DFT results

* F at the Σ5 (310)[001] symmetric tilt grain boundary in fcc Au, one solute atom per 0.54 nm²: GGA-PBEsol (remark: only its sign in r2SCAN was checked against measurements) Rice-Wang ΔW_sep per solute, most favorable free-surface site on either side of the fracture (< 0 embrittling) -0.91 eV
* CuCl(110), reaction Cu* + Cl* + 2 N2H4(g) → Cu vacancy + CuCl(N2H4)2(g) at a top Cu atom (originally bonded to 3 Cl), 1.60 nm² cell: HSE06-D3(BJ)//r2SCAN+rVV10 (remark: not checked against measurements; the whole slab distorted, so it may not be the real surface) overall reaction energy per atom removed 0.59 eV
* MoSi₂ (I4/mmm), lanthanum diffusing by the vacancy mechanism, substitutional on the Si site, paired with V_Si: optB86b-vdW on r2SCAN geometries (remark: the same calculation in r2SCAN missed its lab check; may not be converged with the cell's size) activation energy for diffusion with a frozen-in vacancy concentration -0.45 eV
* reaction MoHCp(CO)3* → MoHCp(CO)2* + CO* on Mo(110) precovered with 11.4 H per nm², slab cell with a surface area of 1.75 nm²: RPBE//rev-vdW-DF2 (remark: the saddle has no imaginary mode on a rigid slab; DFT didn't follow the whole path; the saddle is mainly another motion than the bond's breaking; the top lies below the separated reactants or products) ETS relative to the gas-phase reactant -1.74 eV, ΔETS relative to the clean surface (gas-phase reference for both) 1.14 eV
* amorphous In-Ga-Zn-O (In:Ga:Zn = 3:2:1), Ga atom (neighbours O at 1.83, 1.86 and 1.89 Å; H at 1.63 Å; nearest metal Zn at 3.22 Å; 1.63 Å from the defect) at an O vacancy holding one H (charge -1; as H on metal; the missing O was bonded to 1 In, 1 Ga and 1 Zn; nearest metals Zn at 1.9 Å, Ga at 1.9 Å, In at 2.2 Å, Ga at 3.2 Å and In at 3.7 Å): HSE06 on r2SCAN geometries (remark: such values missed their lab check; a learned potential made the glass; metals trap two of the electrons, and in HSE06 such forms are almost never as stable as charge +1) C_Q (e²qQ/h) of ⁷¹Ga 20.3 MHz, asymmetry ηQ of the quadrupole coupling tensor 0.61
* amorphous Ga-Zn oxide (Ga:Zn = 1:5), Zn atom (bonded to 5 O; 3.44 Å from the defect) at an O vacancy (charge 0; the missing O was bonded to 1 Ga and 3 Zn; nearest metals Ga at 1.4 Å, Zn at 1.7 Å, Zn at 2.0 Å, Zn at 2.3 Å and Zn at 3.4 Å): LAK on r2SCAN geometries (remark: such values missed their lab check; a learned potential made the glass) ⁶⁷Zn quadrupolar coupling constant C_Q -11.8 MHz
* polar orthorhombic (Pca21) ZrO2 with Y on 12.5% of the cation sites and compensating vacancies on 3.12% of the O sites, (001) film at -2% biaxial strain, one quasi-random Zr28Y4O62 cell, single domain, axis 1 the long one and 3 along the polarization as counted from fluorite: r²SCAN (remark: not checked against measurements; a more distorted form of the stress-free polar phase is lower; linear only in small strains) elastic stiffness constant C11 351 GPa, elastic stiffness constant C22 380 GPa, elastic stiffness constant C33 408 GPa, elastic stiffness constant C23 154 GPa, elastic stiffness constant C13 121 GPa, elastic stiffness constant C12 186 GPa
* HfZrO4 (Pc), Sc on Hf's site next to Y on Zr's site, polar orthorhombic phase, Hf and Zr in alternate (001) planes, charge 0, atom: O with 1 O at 1.49 Å, 1 Zr at 2.06 Å and 1 Sc at 2.17 Å, 2.2 Å from the defect: r²SCAN ground-state Bader charge of O -0.69 e
* amorphous In-Ga-Zn-O (In:Ga:Zn = 4:1:1), O atom (bonded to 2 In and 1 Zn; 2.61 Å from the defect) at an O vacancy holding two H (charge 0; as two H on metals; the missing O was bonded to 3 In; nearest metals In at 2.1 Å, In at 2.2 Å, In at 2.2 Å, In at 3.0 Å and In at 3.4 Å): r²SCAN (remark: such values missed their lab check; a learned potential made the glass) nuclear quadrupole coupling constant C_Q of ¹⁷O 6.58 MHz, asymmetry ηQ of the quadrupole coupling tensor 0.39
* gas-phase reaction Rh(C₂H₄)₂(acac) + SiH₂Cl₂ → Rh(SiH₂Cl)(C₂H₄)₂(acac)Cl, acac: acetylacetonate: PBE0-D3(BJ)//ωB97X-D3(BJ) (remark: the same calculation in ωB97M-V missed its lab check on transition metals' reaction enthalpies) ΔH_rxn at 298 K 21.9 kJ mol⁻¹
* fluorinated monoclinic HfO₂(1̄11) surface (18.3 F/nm²), C atom (bonded to 3 H and N; one of 8 alike) of intact adsorbed Zr(NMe2)4, adsorption density 0.76 nm⁻²: HSE06 ΔSCF on r2SCAN+rVV10 geometries (remark: its lab check passed, but had no case like this; the surface is metastable, as it has a lower form; a bond of the surface opens) C 1s core-level binding energy (CLBE, from the surface's pre-adsorption vacuum level, aligned to one measured peak) 292.32 eV
* amorphous Al₂O₃ film on amorphous InGaZn₄O₇, Zn atom (bonded to 4 O at 1.96 to 2.13 Å; 4.1 Å from the defect's centre; 1.3 Å into the amorphous Al2O3 from the interface) at C on O's site with added H (charge +7; 2.8 Å into the amorphous InGaZn4O7 from the interface) in a stack: r2SCAN ΔSCF on HSE06 geometries (remark: atoms' shifts narrowly missed their lab check; one small model of the interface; includes a wider rearrangement of the stack; an unsure alignment; atoms move off their sites) Zn 2p core-level shift relative to the same atom in the defect-free structure 1.95 eV
* the reaction Pt(CH3)3(Cp)* → Pt(CH2)(CH3)2(Cp)* + H* on Si-terminated PtSi(011) (axes b < a < c) precovered with 5.7 Cl per nm², 1.58 nm² cell: r2SCAN+rVV10//rev-vdW-DF2 (remark: the same calculation in rev-vdW-DF2 missed its lab check on clean surfaces' barriers; the surface itself rearranges; the layer rearranges into a higher form than its reference, and a lower one may exist; it binds differently on the clean surface) ΔETS relative to the clean surface (gas-phase reference for both) 2.32 eV
* rutile GeO2 (P42/mnm), Ni on Ge's site: r²SCAN number of unpaired electrons in the 0 charge state 0.0, number of unpaired electrons in the -1 charge state 1, number of unpaired electrons in the -2 charge state 2, on-site magnetic moment of Ni in the -1 charge state, integrated over the PAW sphere 0.87 μB, on-site magnetic moment of Ni in the -2 charge state, integrated over the PAW sphere 1.66 μB
* anatase (TiO₂), substitutional cobalt on the titanium site, charge 0, spin 1/2, about C2v symmetry, nucleus: Ti with 6 O at 1.92 to 2.00 Å, 3.03 Å from the atom with the most spin, mean of 2 alike: DD-PBE0 on HSE06 geometries (remark: not checked against measurements; a lower, rearranged state exists) ⁴⁷Ti QCC -10.7 MHz
* C diffusion along the symmetrical [11̄0] tilt boundary (Σ = 3, (111) boundary plane) in body-centred cubic W: r²SCAN (remark: this method missed its lab check) Arrhenius activation energy for diffusion along [11̄0], including any point-defect formation term 2.50 eV, Arrhenius activation energy for diffusion along [112̄], including any point-defect formation term 2.50 eV, change in diffusion activation energy from bulk to boundary (direction of lowest activation energy) 0.90 eV, Qgb − Qv + E_seg (minimum over directions, E_seg < 0 for segregation) -2.29 eV
* amorphous In-Ga mixed oxide with a molar In-to-Ga ratio of 1:5, O atom (bonded to 1 In and 2 Ga; 3.55 Å from the defect) at an O vacancy (charge 0; the missing O was bonded to 1 In and 2 Ga; nearest metals Ga at 1.3 Å, Ga at 1.4 Å, In at 2.6 Å, Ga at 3.3 Å and In at 3.7 Å): HSE06 on r2SCAN geometries (remark: such values missed their lab check; a learned potential made the glass) nuclear quadrupole coupling constant C_Q of ¹⁷O 4.28 MHz
* beta-Ga₂O₃, substitutional strontium on the gallium site, charge 0, spin 1/2, on the Ga site with 6 O at a mean 2.00 Å, about C1 symmetry, nucleus: O with 2 Ga at 1.90 to 2.09 Å and 1 Sr at 2.39 Å, with the most spin: DD-PBE0 on HSE06 geometries (remark: a lower, rearranged state exists) ¹⁷O isotropic hyperfine coupling constant -87.9 MHz, ¹⁷O anisotropic HFCC A_aniso (A∥ = A_iso + 2A_aniso) -103 MHz, ¹⁷O quadrupole coupling constant -10.7 MHz, Voronoi atomic spin population ρ 0.669 electrons
* 4H-SiC (P63mc), vanadium (V, which isn't a vacancy) on Si's site next to a vacancy of Si, in its lowest form at each charge: HSE06 (remark: the spin is unsure; not checked against measurements) defect level E(-1/-2) − Ev, hydrostatic strain with ΔV/V₀ = -1.5% 2.398 eV, defect level E(-1/-2) − Ev, hydrostatic strain with ΔV/V₀ = +1.5% 2.392 eV, Fermi level above EV at which the stable charge state changes between -1 and -2, with -2% biaxial strain in the (001) plane 2.491 eV, Fermi level above EV at which the stable charge state changes between -1 and -2, with +2% biaxial strain in the (001) plane 2.142 eV, Fermi level above EV at which the stable charge state changes between -1 and -2, for the lowest-energy defect orientation at -1% strain under uniaxial stress along [100] 2.348 eV, Fermi level above EV at which the stable charge state changes between -1 and -2, for the lowest-energy defect orientation at +1% strain under uniaxial stress along [100] 2.336 eV
* InGaZnO₄ (amorphous, quench rate = 3 K/ps), O atom (neighbours Ga at 2.11 Å (which has 5 O), In at 2.16 Å (5 O), In at 2.18 Å (5 O), In at 2.20 Å (6 O); 3.09 Å from the defect) at an O vacancy (charge +2; the missing O was bonded to 1 Ga and 2 Zn; nearest metals Zn at 2.1 Å, Ga at 2.1 Å, Zn at 2.9 Å, In at 2.9 Å and Ga at 3.1 Å), convolved with a 1 eV broadening function, energies calibrated on the observed peak of ZnO: r2SCAN with a full core hole (remark: such values missed their lab check; a learned potential made the glass; includes a lasting rearrangement of the glass) rising-edge energy at 0.25 Mb in the O K-edge absorption spectrum 531.61 eV, normalized first moment of the O K-edge XAS spectrum over 528–548 eV 538.47 eV, O K-edge XAS peak position (1st of 3 peaks) 533.3 eV, absorption peak position E_peak at the O K edge (peak 2 of 3) 539.4 eV, oxygen K-edge NEXAFS peak position (3rd peak out of 3) 547.1 eV
* amorphous In-Ga-Zn oxide (In:Ga:Zn = 2:1:2), O atom (bonded to 2 In and 2 Zn; 2.96 Å from the defect) at an O vacancy holding one H (charge +1; as H on metal; the missing O was bonded to 1 Ga and 3 Zn; nearest metals Zn at 2.0 Å, Zn at 2.2 Å, Ga at 2.3 Å, Zn at 2.7 Å and Zn at 3.3 Å): HSE06 on r2SCAN geometries (remark: such values missed their lab check; a learned potential made the glass) nuclear quadrupole coupling constant C_Q of ¹⁷O 3.90 MHz
* monoclinic ZrO₂ (P2₁/c), substitutional bismuth on the zirconium site, charge 0, spin 1/2, about C1 symmetry, nucleus: O with 3 Zr at 2.13 to 2.26 Å and 1 Bi at 2.35 Å, 2.35 Å from the atom with the most spin: r2SCAN on HSE06 geometries (remark: this charge is never the stable one) ¹⁷O quadrupole coupling constant -2.05 MHz, Voronoi atomic spin population ρ 0.061 electrons
* the reaction Hf(HN(CH3)2)Cp(NH)* → HfCp(NH)* + HN(CH3)2* on Hf/N-terminated HfN(100): r2SCAN+rVV10//rev-vdW-DF2 (remark: the same calculation in rev-vdW-DF2 missed its lab check) reaction barrier measured from the adsorbed reactant 0.07 eV
* bare Ag(111), reaction NH3 → NH2* + H* (dissociative adsorption), 1.15 nm² cell: transition-state theory on rev-vdW-DF2//r2SCAN+rVV10 (remark: r2SCAN+rVV10 missed its lab check on barriers) log10 of the reaction rate per free site in s⁻¹ from the gas at 1 Torr and 100 °C -17.6, log10 of the reaction rate per free site in s⁻¹ from the gas at 1 Torr and 200 °C -13.3, log10 of the reaction rate per free site in s⁻¹ from the gas at 1 Torr and 300 °C -10.4, log10 of the reaction rate per free site in s⁻¹ from the gas at 1 Torr and 400 °C -8.3, log10 of the rate constant in s⁻¹ from the adsorbed state at 100 °C -14.1, log10 of the rate constant in s⁻¹ from the adsorbed state at 200 °C -8.6